First-principles data

Calculations on a (100)-oriented surface of Ir3Cu4Al3 intermetallic [P2/m] (22.5 Å slab) with SOGGA (remark: doubtful: the cells may differ in a second way, such as a distortion that only some of them made, so their differences needn't come from the stated change) yield an average DOS within approximately ±0.2 eV of the Fermi level of 0.457 states/eV per atom.
With vdW-DF3-opt1, we obtain for a film, in (100) orientation, of molybdenum aluminum antimonide (MoAlSb) (approx. thickness 9 Å, Tl instead of the outermost Al) an average DOS within approximately ±0.2 eV of the Fermi level of 0.724 states/eV per atom.
With BLYP, we obtain for Nb2Ru intermetallic [P-3m1] an average DOS within approximately ±0.2 eV of the Fermi level of 0.539 states/eV per atom.
With HSE06, we obtain for a (10-10) film of La2PdAl6 (about 10 Å thick (on the ordered crystal's own axes), with Zn for the outermost Al) an average DOS within approximately ±0.2 eV of the Fermi level of 0.427 states/eV per atom.